Simulation summary

Compound & Case & Functional & Remark & Result \\
\hline
In(101) on Ta2O5(100) (B-type pentoxide structure) & - & r2SCAN+rVV10 & - & interfacial separation 2.45 Å \\
Ni3Sn4(001) [C2/m]/KH(100) [Fm-3m] junction & - & r2SCAN+rVV10 & - & minimum atom–atom distance between film and substrate 1.57 Å; interface dipole 2.65 eV \\
PtSi(001) contact to Si(001) with indium substituted for silicon at the interface & 0.84×10¹⁴ per cm² & DFT-r2SCAN & the Fermi level reaches a band edge; an idealized interface; this method failed its lab check & n-type Schottky barrier height 0.71 eV; Schottky barrier height to p-type material, φBp 0.07 eV \\
Mo3Os on InAlP2(001) & - & r2SCAN with HSE06 band edges & this method failed its lab check & electron barrier height 1.11 eV; hole barrier height 1.12 eV \\